* Mo (bcc) sigma-5 (210)[001] symmetric tilt boundary containing Sc, substituted for the most compressed Mo atom, one solute atom per 0.89 nm² of grain boundary: r2SCAN (remark: this method missed its lab check) segregation energy relative to a substitutional site in bulk Mo (negative = favorable segregation) 0.02 eV
* S at the Mo/TaN coincidence phase boundary, (110) plane of Mo against the N-terminated (0001) plane of WC-type TaN, substitutional solute on the Mo sublattice at 1.5 Å from the interfacial plane, 1.05 nm² per solute, 15:14 supercell matching, rotation 0.4°, in-plane strain in TaN of 1.4% and -0.7%: r2SCAN (remark: not checked against measurements; an idealized interface, with no sites tried inside the TaN) segregation energy relative to a substitutional site in bulk Mo (negative = favorable segregation) -0.70 eV